Computed values

| Formula | Space group | System | Theory | Computed bandgap [eV] | experimental value |
|---|---|---|---|---|---|
| wurtzite aluminum arsenide(11-20) slab | P63mc, #186 | t_film = 4.0 Å | GGA-PBE | 2.02 | bulk AlAs (F-43m): band gap 2.17 eV (300 K, indirect) |
| CoRhAl4 | R-3m, #166 | - | WC | 0.00 | - |
| MoSn2 | P6222 | (0001) surface, 7.4 Å film | DFT-LDA | 0.00 | - |
| SnTiO4 | Cmmm, #65 | - | HSE | 3.24 | - |
| SrCaPBr | - | (110) surface slab, approximately 9 Å thick, indexed in the ordered unit cell, with Mg on the outermost Ca sites | revPBE | 0.00 | - |
| CdZnO2(11-20) slab | R3m, #160 | t_film = 5.1 Å | GGA-PBE | 1.09 | - |
| TiVO4(100) slab | P-421m, #113 | t_film = 4.6 Å | GGA-PBEsol | 0.00 | - |
| SnGeS4 | P2/m | - | HSE06@PBE | 1.57 | - |